Computed values

Q: What does r2SCAN+rVV10 and r2SCAN give for barium holmium indium selenide (Ba2HoInSe5) (space group Cmc21, #36)?
A: The ν of the strongest IR band is 143 cm⁻¹, the intensity of the strongest IR band is 254 km/mol, the total IR intensity is 1795 km/mol and the maximum polar-mode LO frequency ωLO is 251 cm⁻¹.

Task: estimate the r2SCAN and r2SCAN+rVV10 result for ordered AgGaTe0.5Se1.5 (space group C2, #5) (remark: signs depend on the cell's orientation).
Answer: r32^el -3.37 pm/V, r43^el -3.43 pm/V, r63^el -2.67 pm/V, r52^el -2.64 pm/V, r41^el -2.61 pm/V and r12^el 2.02 pm/V

Q: What does r²SCAN give for HfZrTiPd4As4 (space group Pm, #6) (remark: may be too low, without LO-TO splitting)?
A: The high-frequency edge of the phonon DOS is 282 cm⁻¹.

Q: What does r²SCAN give for lanthanum beryllium chromium sulfide (La3BeCrS7) (space group P63, #173)?
A: The distance to the convex hull is 25 meV atom⁻¹, the cohesive energy Ec is 5.29 eV per atom and the density ρ is 4.34 g/cm^3.

Task: estimate the r2SCAN+U+SOC result for free carriers (electrons) in barium nickel oxide (Ba2Ni3O8) (space group C2/m, #12) (remark: The undoped crystal's own electrons and holes change the coefficient by 10 μV/K or more up to 10¹⁸ per cm³ at 600 K and up to 10¹⁹ at 900 K, and the second set's often at heavier doping and lower temperature too. Those values hang on the gap, and on giving electrons and holes the same relaxation time. HSE06 gives these bands a gap of 2.23 eV).
Answer: S (300 K, doping 1e+18 cm⁻³) -720 μV/K, S (300 K, doping 1e+19 cm⁻³) -522 μV/K, S (300 K, doping 1e+20 cm⁻³) -325 μV/K and S (300 K, doping 1e+21 cm⁻³) -142 μV/K

Q: What does r2SCAN+U give for lanthanum molybdenum oxide (La3MoO6) (space group R-3, #148)?
A: The wavenumber shift per unit pressure of the highest-lying mode is 5.0 cm-1/GPa, the Grüneisen parameter of the highest-frequency mode is 1.03, the minimum Grüneisen coefficient of vibrational modes with wavenumbers of at least 50 cm-1 is -0.8 and the bulk modulus (K) is 116 GPa.

Task: estimate the r2SCAN+U+rVV10 result for In2CrF4 (space group P2/m) (remark: has imaginary modes; may be too low, without LO-TO splitting).
Answer: high-frequency edge of the phonon DOS 433 cm⁻¹

Task: estimate the r2SCAN+rVV10 and r2SCAN result for Bi2OSe2 (space group Cmc21).
Answer: Fröhlich coupling constant α for electrons 0.894, stabilisation energy of the electron polaron 24 meV, polaron mass for electrons 0.38 m_0, hole Fröhlich coupling constant 1.22, hole polaron binding energy 32 meV and polaron mass for holes 0.79 m_0